First-principles data

WC predicts that FePtPdNi (Pmm2, No. 25) has an electronic DOS in a window of about ±0.4 eV centered on the Fermi energy of 0.962 states/eV per atom, a spin polarization around the Fermi energy of -51.17 % and a highest spin moment of any atom of 3.177 μB.

BLYP predicts that VCuCl2F (C2/m, No. 12) (under an applied pressure of 3 GPa) has a highest spin moment of any atom of 2.643 μB.

PET-OMat-S (machine-learned potential) predicts that Al2AsBi (P3m1) (on the lattice of Al2AsSb) has a c44 of 23.21 GPa, an isotropic Poisson ratio (VRH) of 0.317, an aggregate compressional wave velocity V_P of 4.335 km/s, a speed of sound (shear waves, polycrystal) of 2.245 km/s and a Debye temperature (elastic) of 250.0 K.

PET-MAD-S 1.6 (machine-learned potential) gives WSe3 (P6/mmm, No. 191) a cell volume per atom of 31 Å³/atom.

rVV10 gives Ba2TiSnO6 (Fm-3m) (at 6 GPa) a calculated minimum direct band gap of 2.941 eV.

WC gives a sheet of SnSeTe an electronic DOS in a window of about ±0.2 eV centered on the Fermi energy of 0.657 states/eV per atom.

SevenNet-0 (machine-learned potential) gives LiMn2Te4 (Fd-3m) (remark: without LO-TO splitting) a maximum zone-center phonon frequency (no LO-TO splitting) of 323 1/cm.

DFT-PBE predicts that CoIr2NiSi4 (Pm, No. 6) (under an applied pressure of 8 GPa) has a cell volume per atom of 13 Å³/atom.